DFT results

We ran HSE06 on Ru$_{5}$Ni (space group P4/mmm) (remark: without LO-TO splitting) and found that its highest zone-center phonon frequency is 254 cm⁻¹.
We ran r2SCAN+rVV10 on TiWB2 (space group Amm2) and found that its volume is 10.2 Å³ per atom.
When ordered ScP$_{0.25}$As$_{0.75}$ (space group Cmmm) (+3% uniaxial strain along [010]) is calculated with PBEsol, the density of states within about 0.2 eV of the Fermi level is 0.135 states/eV per atom, the energy relative to the unstrained cell is 10.25 meV/atom and the uniaxial stress, positive in tension is 5.313 GPa.
When CaHgZn2Te4 (space group I-4) is calculated with PET-OMat-S (machine-learned potential), the bulk modulus is 34 GPa.
We ran PET-MAD-S 1.6 (machine-learned potential) on FrCsTiCl$_{6}$ (space group F$\bar{4}$3m) and found that its formation energy is -2.18 eV per atom.
We ran HSE06 on NaKSeO$_{4}$ (space group I$\bar{4}$) and found that its theoretical band gap is 5.85 eV.
We ran EAM (force field) on MoPt$_{2}$Ni (space group P4/mmm) (remark: without LO-TO splitting) and found that its highest zone-center phonon frequency is 217 cm⁻¹.
When Sr$_{2}$ScO$_{3}$Cl (space group P4/nmm) is calculated with r2SCAN, the theoretical band gap is 4.61 eV.
When Ba$_{4}$PbO$_{5}$ (space group I4) is calculated with PBEsol, the formation energy is -2.32 eV per atom.
When AuNiS$_{2}$ (space group R$\bar{3}$m) is calculated with PBEsol, the lowest optical phonon at the zone centre (negative if imaginary) is 83.10 cm⁻¹.
We ran r2SCAN-L on HfPtS$_{3}$Te (space group P3m1) (remark: doubtful: it includes the strain energy of another functional's geometry) and found that its formation energy is -0.86 eV per atom.
We ran PBEsol on MnNiO$_{2}$ (space group Cmmm) (remark: without LO-TO splitting) and found that its highest zone-center phonon frequency is 448 cm⁻¹.
We ran PBEsol on ThOsH6 (space group R-3m) (+1% biaxial strain in the (10-10) plane) and found that its energy relative to the unstrained cell is 1.094 meV/atom and its mean in-plane stress, positive in tension is 2.082 GPa.
When GaAl$_{2}$B$_{2}$N$_{5}$ (space group Imm2) is calculated with PBEsol, the volume is 8.6 Å³ per atom.
We ran vdW-DF3-opt2 on BaPtZn$_{2}$Si (space group I4mm) and found that its formation energy is -0.51 eV per atom.
When TlPS$_{2}$Se$_{2}$ (space group P1) is calculated with r2SCAN, the formation energy is -0.24 eV per atom.